First-principles data

| formula | symmetry | theory | net magnetic moment [μB per atom] |
|---|---|---|---|
| Mn5Al2B2 | Cmce | r2SCAN | 0.00 |
| CeNb2C3 | P-3m1 | PBEsol | 0.00 |
| CaNiPt4 | Cmmm | r2SCAN | 0.00 |
| GaO | Pbca | r2SCAN | 0.00 |
| GdGa | Cmcm | r2SCAN | 3.83 |
| RhSn11Ge4O31F | Fmm2 | r2SCAN | 0.00 |
| CsZr9N12 | C2/m | r²SCAN+rVV10 | 0.00 |
| YBiO3 | R3c | r2SCAN | 0.00 |
| CaSb2O4 | P4_2/mbc | r²SCAN+rVV10 | 0.00 |
| Sc4SnSe3 | I4/mmm | r²SCAN+rVV10 | 0.00 |
| KCuTeO5 | P2_1/m | r²SCAN+rVV10 | 0.00 |
| Cs4Ag2VAsTe8 | P-1 | r²SCAN+rVV10 | 0.00 |